Calculated properties

[DFT (r2SCAN)] trirutile-type Al2TeO6, temperature: 300: lattice thermal conductivity in its best direction at 300 K by the Boltzmann equation in r2SCAN = 36.06 W/(m K), mean lattice thermal conductivity with one isotope of each element at 300 K by the Boltzmann equation in r2SCAN = 33.90 W/(m K), share of the heat-carrying phonons' scattering that is by four-phonon collisions at 300 K by the Boltzmann equation in r2SCAN = 1.7 %, free path beyond which half of the heat is carried at 300 K by the Boltzmann equation in r2SCAN = 97.3 nm, lattice thermal conductivity along a at 300 K by the Boltzmann equation in r2SCAN = 31.06 W/(m K), lattice thermal conductivity along b at 300 K by the Boltzmann equation in r2SCAN = 31.06 W/(m K)
[DFT (r2SCAN)] NdGd3Ge4O14 (R-3m), temperature: 300 (remark: without scattering by spins): lattice thermal conductivity in its best direction at 300 K by the Boltzmann equation in r2SCAN = 4.76 W/(m K), mean lattice thermal conductivity with one isotope of each element at 300 K by the Boltzmann equation in r2SCAN = 4.46 W/(m K), lattice thermal conductivity along a at 300 K by the Boltzmann equation in r2SCAN = 4.24 W/(m K), lattice thermal conductivity along b at 300 K by the Boltzmann equation in r2SCAN = 4.24 W/(m K), lattice thermal conductivity along c at 300 K by the Boltzmann equation in r2SCAN = 4.76 W/(m K)
[r²SCAN+rVV10] Cd4In8Sn4AsP15 (Cm), temperature: 300: lattice thermal conductivity in its best direction at 300 K by the Boltzmann equation in r2SCAN = 21.19 W/(m K), mean lattice thermal conductivity with one isotope of each element at 300 K by the Boltzmann equation in r2SCAN = 20.67 W/(m K), share of the heat-carrying phonons' scattering that is by four-phonon collisions at 300 K by the Boltzmann equation in r2SCAN = 16.7 %, free path beyond which half of the heat is carried at 300 K by the Boltzmann equation in r2SCAN = 540.2 nm, lattice thermal conductivity along a at 300 K by the Boltzmann equation in r2SCAN = 20.69 W/(m K), lattice thermal conductivity along b at 300 K by the Boltzmann equation in r2SCAN = 18.69 W/(m K)
[DFT (r2SCAN)] CuAu-ordered InGaP2 (P-4m2), temperature: 300: lattice thermal conductivity in its best direction at 300 K by the Boltzmann equation in r2SCAN = 62.58 W/(m K), mean lattice thermal conductivity with one isotope of each element at 300 K by the Boltzmann equation in r2SCAN = 61.43 W/(m K), share of the heat-carrying phonons' scattering that is by four-phonon collisions at 300 K by the Boltzmann equation in r2SCAN = 25.0 %, free path beyond which half of the heat is carried at 300 K by the Boltzmann equation in r2SCAN = 493.6 nm, lattice thermal conductivity along a at 300 K by the Boltzmann equation in r2SCAN = 62.58 W/(m K), lattice thermal conductivity along b at 300 K by the Boltzmann equation in r2SCAN = 62.58 W/(m K)
[DFT (r2SCAN)] CuGa3P2Se2 (P-4m2): lattice thermal conductivity in its best direction at 300 K by the Boltzmann equation in r2SCAN = 12.40 W/(m K)
[DFT (r2SCAN)] CsSrAsO3 (P213), temperature: 300: lattice thermal conductivity in its best direction at 300 K by the Boltzmann equation in r2SCAN = 0.65 W/(m K), mean lattice thermal conductivity with one isotope of each element at 300 K by the Boltzmann equation in r2SCAN = 0.65 W/(m K), share of the heat-carrying phonons' scattering that is by four-phonon collisions at 300 K by the Boltzmann equation in r2SCAN = 15.9 %, free path beyond which half of the heat is carried at 300 K by the Boltzmann equation in r2SCAN = 17.9 nm, lattice thermal conductivity along a at 300 K by the Boltzmann equation in r2SCAN = 0.65 W/(m K), lattice thermal conductivity along b at 300 K by the Boltzmann equation in r2SCAN = 0.65 W/(m K)
[r²SCAN+rVV10] monoclinic arsenic triselenide: lattice thermal conductivity in its best direction at 300 K by the Boltzmann equation in r2SCAN = 3.29 W/(m K)
[DFT (r2SCAN)] Tl2Ca2Pb2Mg3Ge4S16 (I-42d): lattice thermal conductivity in its best direction at 300 K by the Boltzmann equation in r2SCAN = 0.59 W/(m K)
[DFT (r2SCAN)] SnGe2O6 (P4_2/mnm), temperature: 300, grain: 20: lattice thermal conductivity in its best direction at 300 K by the Boltzmann equation in r2SCAN = 28.01 W/(m K), mean lattice thermal conductivity with one isotope of each element at 300 K by the Boltzmann equation in r2SCAN = 25.61 W/(m K), share of the heat-carrying phonons' scattering that is by four-phonon collisions at 300 K by the Boltzmann equation in r2SCAN = 2.3 %, free path beyond which half of the heat is carried at 300 K by the Boltzmann equation in r2SCAN = 64.3 nm, lattice thermal conductivity along a at 300 K by the Boltzmann equation in r2SCAN = 22.69 W/(m K), lattice thermal conductivity along b at 300 K by the Boltzmann equation in r2SCAN = 22.69 W/(m K)
[DFT (r2SCAN)] LaTa3O6 (P6322), temperature: 300: lattice thermal conductivity in its best direction at 300 K by the Boltzmann equation in r2SCAN = 35.65 W/(m K), mean lattice thermal conductivity with one isotope of each element at 300 K by the Boltzmann equation in r2SCAN = 26.44 W/(m K), share of the heat-carrying phonons' scattering that is by four-phonon collisions at 300 K by the Boltzmann equation in r2SCAN = 2.8 %, free path beyond which half of the heat is carried at 300 K by the Boltzmann equation in r2SCAN = 66.5 nm, lattice thermal conductivity along a at 300 K by the Boltzmann equation in r2SCAN = 35.65 W/(m K), lattice thermal conductivity along b at 300 K by the Boltzmann equation in r2SCAN = 35.65 W/(m K)
[DFT (r2SCAN)] copper aluminum oxide (P6_3/mmc): lattice thermal conductivity in its best direction at 300 K by the Boltzmann equation in r2SCAN = 86.12 W/(m K)
[r²SCAN+rVV10] Cu2CdGeTeSe3 (Cm): lattice thermal conductivity in its best direction at 300 K by the Boltzmann equation in r2SCAN = 4.03 W/(m K)